{"formula": "YAl7N8", "sg": "P3m1", "xc": "PBEsol", "volume per atom [Å^3/atom]": 11.2}
{"formula": "Nb₄TaN₅", "sg": "Amm2, #38", "case": "(010) biaxial strain, ε = +0.8%", "xc": "MACE-MPA-0 (machine-learned potential)", "strain-induced change in total energy [meV atom⁻¹]": 3.245, "direction-averaged in-plane stress σ_ip (positive for tension) [GPa]": 5.887}
{"formula": "PtZrS₄", "sg": "P2/m, #10", "case": "(100) biaxial strain, ε = -2%", "xc": "GW (G0W0 from PBEsol)", "calculated E_gap [eV]": 1.10}
{"formula": "delafossite CuInO2", "sg": "R-3m", "case": "+2.25% biaxial strain in the (11-20) plane", "xc": "PBEsol", "calculated E_g (direct) [eV]": 0.505}
{"formula": "LuCr6Ge6", "sg": "P6/mmm", "xc": "PBE", "volume per atom [Å^3/atom]": 14.3}
{"formula": "FeScLa₂O₆", "sg": "P4/mmm, #123", "case": "under 5 GPa pressure", "xc": "MACE-MPA-0 (machine-learned potential)", "volume per atom [Å^3/atom]": 12.5}
{"formula": "cubic Na3SbSe4", "sg": "I-43m", "case": "-1.2% biaxial strain in the (001) plane", "xc": "PBE", "remark": "doubtful", "average electronic part of the relative permittivity": 6.145, "isotropically averaged refractive index n(λ → ∞)": 2.479}
{"formula": "3R-CaSi₂", "case": "(0001) biaxial strain, ε = -2.4%", "xc": "PBE", "DOS near E_F (about ±0.2 eV) [states/eV per atom]": 0.217, "mean carrier speed at the Fermi energy [10⁵ m/s]": 4.126, "strain-induced change in total energy [meV atom⁻¹]": 13.40, "direction-averaged in-plane stress σ_ip (positive for tension) [GPa]": -4.180}
{"formula": "beta-GaN", "xc": "r2SCAN", "B_0 [GPa]": 193, "experiment": "GaN (hexagonal, P63mc): bulk modulus = 188 GPa"}
{"formula": "CdSnO₂", "sg": "P4mm, #99", "xc": "HSE06@PBE", "calculated E_g (direct) [eV]": 1.467}
{"formula": "Co3PtSi8", "sg": "Pmmm", "xc": "revPBE", "remark": "doubtful: it includes the strain energy of another functional's geometry", "E_form [eV atom⁻¹]": -0.40}
{"formula": "Fe2CoPtNi8", "sg": "Amm2", "case": "-3.6% uniaxial strain along [001], other dimensions held", "xc": "PET-OMat-S (machine-learned potential)", "strain-induced change in total energy [meV atom⁻¹]": 17.02, "σ (uniaxial, tension positive) [GPa]": -13.86}